Computed values

DFT-r2SCAN predicts that hexagonal palladium hafnium antimonide Pd₂HfSb (P6₃/mmc) has a plasma frequency of 3.75 eV, an rms electron group velocity at E_F of 4.27 ×10⁵ m/s, a product of resistivity and mean free path of 16.7 ×10⁻¹⁶ Ω m², a plasma frequency along the direction where it is lowest of 2.18 eV, a Drude plasma energy (maximum over directions) of 4.32 eV and a ρ_0λ along the best axis of 13.1 ×10⁻¹⁶ Ω m². DFT-r2SCAN gives monoclinic strontium cobalt phosphide SrCo₃P₂ (C2/m) a plasma frequency of 2.38 eV, an rms electron group velocity at E_F of 3.07 ×10⁵ m/s, a product of resistivity and mean free path of 28.6 ×10⁻¹⁶ Ω m², a plasma frequency along the direction where it is lowest of 1.65 eV, a Drude plasma energy (maximum over directions) of 3.16 eV and a ρ_0λ along the best axis of 18.0 ×10⁻¹⁶ Ω m².